Crystal  Symmetry  Case  Theory  Remark  Vacuum work function [eV]
MnFe₂Ge  -  thin film exposing the (110) face, thickness t ≈ 8 Å  DFT-PBEsol  -  4.74
SrAl(112̄0) slab  R3̄m  11.2 Å thick film  r2SCAN+rVV10  -  3.17
PtAuSn₄(101) slab  P4/mmm  15.2 Å thick film  N12  -  3.79
La₅Ir₂Zn₅(100) slab  C2/m  11.5 Å thick film  r2SCAN+D3(BJ)-ATM  -  2.61
WPd4  -  (001) film, about 8 Å thick, with Ag for the outermost Pd  DFT-r2SCAN  -  4.41
BaPdAs  -  thin film exposing the (112̄0) face, ~9 Å thick, outermost Pd replaced by Ni  DFT-r2SCAN  -  3.13
WP2  C2/m  (010) surface, 6.3 Å film  SOGGA  -  4.79
Au₈Zn₂Sn(100) slab  C2/m  7.1 Å thick film  DFT-PBEsol  doubtful  4.93